DFT results

crystal & system & theory & remark & result \\
\hline
a free-standing (001) film of 8 cation layers cut from monoclinic (P21/c) HfO2 & with 2 H2O taken up on each face per 26 Å² cell & r2SCAN+rVV10 & this method missed its lab check & surface energy (mean of both faces, relative to the crystal and free H2O at 0 K) -0.04 J/m²; energy change from the bare film (per H2O taken up, negative if favorable) -1.707 eV \\
unsupported (001) nanosheet comprising 6 cationic layers of orthorhombic Pca21-Hf0.5Zr0.5O2 & spontaneous polarization along c, Hf/Zr/Hf/Zr plane sequence, 1 H2O/26 Å² adsorbed on each face, 1 H⁺/26 Å² shifted from the + face to the − face & LDA on r2SCAN+rVV10 geometries & not checked against measurements & surface energy (mean of both faces, relative to the crystal and free H2O at 0 K) 0.63 J/m²; energy relative to the bulk monoclinic (P21/c) phase and free H2O at 0 K 218.2 meV per cation; energy of the crystal that it was cut from relative to the bulk monoclinic (P21/c) phase 43.9 meV per cation \\
unsupported (001) nanosheet comprising 6 cationic layers of orthorhombic Pca21-ZrO2 & P along [001], double-sided H2O adsorption (3 per face) with 1 H⁺ removed at P+ and re-adsorbed at P−, all per 27 Å² cell & HSE06 on r2SCAN+rVV10 geometries & not checked against measurements & surface energy (mean of both faces, relative to the crystal and free H2O at 0 K) -0.37 J/m²; energy relative to the bulk monoclinic (P21/c) phase and free H2O at 0 K -40.7 meV per cation; energy of the crystal that it was cut from relative to the bulk monoclinic (P21/c) phase 62.7 meV per cation \\